formula, space group, system, theory, remark, result
"AbbA BccB bilayer of GaSe-type Ga2SSe with an Se/Se interface, atomic planes S-Ga-Ga-Se-Se-Ga-Ga-S from the bottom", -, "stacking listed bottom to top, anions in uppercase", HSE06-D3(BJ) on r2SCAN+rVV10 geometries, not checked against measurements, electrostatic potential of the top vacuum region relative to the bottom one -15.7 mV
Al0.25Ga0.75N/GaN(0001) with the Al0.25Ga0.75N coherently strained to the substrate, -, Ga atom (bonded to 3 N at 1.96 to 2.00 Å; 1.9 Å from the defect's centre; 6.1 Å into the Al0.25Ga0.75N from the interface at the N face (000-1) of GaN) at an N vacancy (charge 0; spin moment 1 μB; 6.1 Å into the Al0.25Ga0.75N from the interface at the Ga face (0001) of GaN) in a stack, HSE06 ΔSCF, atoms' shifts narrowly missed their lab check; one small model of the interface; the alloy is an ordered stand-in; the mean of any spin-split line, Ga 2p BE shift vs. the same atom without the defect -0.30 eV
palladium silicide, "P-62m, #189", Cu interstitial migration, RPBE on r2SCAN geometries, "not checked against measurements; the whole cell distorts, so it may depend on the cell's size; a lower path may be missing", migration barrier within the (001) plane 1.64 eV; Em (3D) 2.83 eV; highest saddle-point energy along the Cu diffusion path relative to bulk Cu 1.91 eV
the aqueous cleavage of the Si-N bond of Si(NH2)2F-N(SiH3)2 (a cluster model of silicon nitride) by H2PO4⁻, -, "3 further explicit waters, etchant at 1 mol/L, associative path", ωB97M-V/C-PCM//B3LYP-D4, "this method missed its lab check; the change with temperature is unreliable; probably overstates the barrier, as another protonated group would leave first; ωB97M-V's Si-N barriers are far below those from measured etch rates", base-10 logarithm of the per-bond Eyring rate in s⁻¹ at 80 °C and an etchant concentration of 1 mol L⁻¹ 3.6; base-10 logarithm of the per-bond Eyring rate in s⁻¹ at 160 °C and an etchant concentration of 1 mol L⁻¹ 5.3
single Zn adatom at a triangular-microfacet step edge (B step) on the (0001) face of Ru, -, -, transition-state theory on r2SCAN+rVV10 with PBEsol's prefactor, this method missed its lab check on barriers; the program warned about an electronic state; the slab's magnetism may be an artefact, hopping rate per path for step descent at 25 °C 34000 s⁻¹; hopping rate per path for step descent at 100 °C 1.3e+06 s⁻¹; hopping rate per path for step descent at 250 °C 8.3e+07 s⁻¹; hopping rate per path for step descent at 400 °C 8.3e+08 s⁻¹
bare Co(0001) slab, -, "C atom (in C2H5Zn; bonded to 2 H, C and Zn) of the adsorbed product of the step ZnEt2 → ZnEt* + Et*, θ = 1.19 nm⁻²", r2SCAN ΔSCF on r2SCAN+rVV10 geometries, not checked against measurements; the product may have lower forms, "initial-state part of the C 1s shift (relative to C bonded to 2 H, C and Zn in gaseous ZnEt2, after adding the adsorbate-free surface's work function) 0.92 eV"
H-passivated Si(111) (initially one H per top-layer Si) with HF added at a coverage of 5.2 nm⁻², -, "recoil ejection of H from the surface, 4.168 eV primary knock-on atom H, 1.44 Å deeper than the outermost atom, 1 H–Si bond to the slab, directed along the normal toward vacuum, 1.15 nm² cell, 0 K, one simulation", r2SCAN molecular dynamics, -, instantaneous Ek of H in the surface-normal direction at 68.38 fs 0.02 eV
added fluorine atom in amorphous Ta36Si14N50, -, "single cell, lowest-energy site, Ta neighbors at 2.22, 2.35, 2.40 and 2.56 Å, no ZPE", PBEsol on rescaled r2SCAN geometries, "not checked against measurements; a cell of the glass isn't fully settled; a most stable site has a host atom moved to another place, and a lower one may have been missed; a learned potential made the glass", "solution energy E_sol at the lowest-energy site (per atom, referenced to F2 gas) -3.51 eV"
"hydroxylated α-Al2O3(0001), with 15.3 bridging OH per nm²", -, "band of the O-H stretch of hydrogen-bonded OH bonded to two Al and Zn (the lower in wavenumber of 2 such; one mode per cell) at the reacting site after the step O-SiMe3* + ZnEt2 → O-ZnEt* + SiMe3Et (earlier: SiMe3(NMe2) binds at O-H and loses NMe2 as HNMe2), 1.4 nm² cell", DFT-PBEsol, "not checked against measurements; another conformer than in r2SCAN+rVV10; the product may have lower forms; rough, from few k-points", in-plane IR intensity per cell (x + y) 830 km/mol
aqueous cleavage of the Ge-O bond of Ge(GeH3)3-OH (a cluster model of germanium) by water, -, "extra explicit H2O: 3, medium: pure water, mechanism: associative", r2SCAN-D4/SMD//B3LYP-D4, "this method missed its lab check; in ωB97M-V/SMD it lies below a neighboring minimum, so is no barrier from that side", "G_rel of the 1st TS (Ge–O formation with 2-fold H transfer, 25 °C, separated reactants as reference) 95.2 kJ/mol; ΔG(separated reactants → TS2) for Ge–O bond cleavage with 2 transfers of H at 25 °C 94.4 kJ/mol"
N on O's site with added F near the interface of amorphous HfO2 on amorphous In2O3, -, 2.3 Å into the amorphous In2O3 from interface 1, hybrid DFT (HSE06), one site in one model; includes a wider rearrangement of the stack; an unsure charge correction; this method missed its lab check, "E(+6/+4) − EV, with EV of amorphous In2O3 1.03 eV"
monolayer PtS2 on a polar monolayer of CuGaP2Se6, -, "√3×√3 on 1×1 cells, rotated by 30°, the polar layer strained to fit, the polar layer's dipole towards PtS2, which lies on its side with the Cu", r2SCAN+rVV10, "not checked against measurements; the polarity is only the starting one, as the polar layer doesn't keep both", "valence band maximum relative to the vacuum above, at K in the supercell's folded zone -5.410 eV; projected weight of the highest-energy valence band state on layer 1 from the bottom 99 %; projected weight of the highest-energy valence band state on layer 2 from the bottom 1 %; conduction band minimum relative to the vacuum above (at 0.72 of the way from Γ to K in the supercell's folded zone) -4.632 eV; fraction of the CBM probability density in layer 1 from the bottom 5 %; fraction of the CBM probability density in layer 2 from the bottom 95 %"
"Sn–O bond cleavage in the Sn(OH)3–OZn(OH)(H2O)2 cluster (model of oxides of In, Ga, Zn or Sn such as IGZO or ITO) by aqueous HF2⁻", -, "3 added explicit waters, c(etchant) = 1 mol/L, via initial addition of the new group to the metal", ωB97M-V/SMD//B3LYP-D4, "this method missed its lab check; includes the metal's uptake of water; the metal may hold too few waters; forms with a further bridge, which can be much lower, were left out", ΔE_elec of the reactant complex vs. separated reactants -181.7 kJ/mol
Si2N2O, -, "recoiling N atom, sinoite structure, axes c < b < a, bonded to 3 Si, 200-atom cell at 0 K, kicked about 3° off [-100], 76° from pointing at a bonded neighbour, on a line that passes 0.2 Å from the N atom 3.9 Å ahead", r2SCAN molecular dynamics, not checked against measurements, stored defect energy after relaxation (18.8 eV PKA) 8.21 eV; stored defect energy after relaxation (20.6 eV PKA) 8.21 eV
x = 1.5 composition of a-SiOₓ modeled by Si44O66, -, "one triplet O2 molecule, at rest in the deepest energy well of a single cell, centered 2.99 Å from the closest atom of the undisturbed matrix, with a closest O–O contact of 2.93 Å", r2SCAN+rVV10, the glass is a bond-switching model; the search can miss sites where the gas takes an electron or reacts, QTAIM charge of the molecule -0.02 e; integrated spin density on the molecule divided by the free-molecule value 0.99; bond length of the molecule 1.224 Å; maximum host-atom displacement 0.04 Å; glass-network distortion energy ΔE_dist 0.00 eV
WN, Pm-3m, "S trapped at a vacancy of W, S next to 3 W and 3 N, host N displaced off the lattice sites, including the vacancy's formation, S taken from H2S with release of H2, removed W referred to the pure element", r2SCAN+rVV10 on rescaled r2SCAN geometries, not checked against measurements, solution energy without ZPE correction 3.47 eV; ZPE-corrected solution energy (ZPE from r2SCAN) 3.40 eV